At the LDA+U level, Bi_Ti in LN-type zinc metatitanate (1 of 8 replaced) shows a total magnetic moment per cell of 0.926 μB and a largest local magnetic moment (spin contribution) of 0.151 μB.

According to HSE, a (110)-oriented surface of Mg3BN3 (magnesium boron nitride) (P4/mmm) (8.7 Å thick film) has a mean nearest-neighbor separation of 1.740 Å, a z_max − z_min of the slab's atomic positions of 6.664 Å and a shortest nearest-neighbor distance of 1.339 Å.

At the r²SCAN level, a free-standing 2D crystal of WSeTe shows an electron work function of 4.71 eV.

At the r²SCAN+D3(BJ) level, a free-standing 2D crystal of ZrSnS2Te2 (Pm) (number of layers: 2) (remark: doubtful) shows an electron work function of 5.60 eV.

According to GGA-PBEsol, LaZnSi (P63/mmc) has a calculated band gap Eg of 0.00 eV.

According to GGA-PBEsol, N_S in TiNb3S6 (P6322) (1 of 24 replaced) has an average DOS within approximately ±0.4 eV of the Fermi level of 0.306 states/eV per atom, a degree of spin polarisation around EF of 57.33 %, a total magnetic moment per cell of 3.056 μB and a largest local magnetic moment (spin contribution) of 0.719 μB.

At the GGA-PBEsol level, BaAlGaB2O7 (R3) shows an E_f of -2.65 eV atom⁻¹.

At the r²SCAN level, the (100) surface of InAlSe2 (I4/mcm) (8.1 Å film) shows an electron work function of 5.18 eV.

According to rev-vdW-DF2, Zn substituting for Ga in La5Ru2Ga (Fmmm) (1 in 4) has an average DOS within approximately ±0.4 eV of the Fermi level of 0.880 states/eV per atom.

At the PET-OMat-S (machine-learned potential) level, neutral Vac_La in La2Mn3ZnGe4 (P-4m2) (relative to the pure elements, supercell of 30 atoms) shows a formation energy E_f of 3.79 eV.

According to GGA-PBEsol, Zn2In3(100) surface (P4/mbm) (10.8 Å thick film) has an electron work function of 4.16 eV.

At the r²SCAN level, a neutral Ca vacancy (next to 2 Ca and 6 Mg) in Ca4Mg3 (R-3) (28-atom cell) shows an average outward movement of the atoms coordinating the defect site of -0.461 Å and a maximum displacement of a host atom from its unrelaxed position of 0.615 Å.

According to HSE06+D3(BJ), a sheet of Cu2MoBr6 (R-3) (1 layer) (remark: doubtful: it includes the strain energy of another functional's geometry) has an E_f of -0.57 eV atom⁻¹.

At the TASK level, Te_Br in Tl2O2ClBr (Pmm2) (1 of 4 replaced) shows a total magnetic moment per cell of 0.999 μB and a largest local magnetic moment (spin contribution) of 0.608 μB.

At the GGA-PBEsol level, W_Si in C54 titanium disilicide (1 of 24 replaced) shows a ΔE_sub of 2.17 eV.

According to HSE, neutral Vac_As (next to 4 Al and 2 Ga) in GaAl6P3As4 (P-1) (relative to the pure elements, supercell of 28 atoms) (remark: doubtful: it includes the strain energy of another functional's geometry) has a formation energy E_f of 0.23 eV.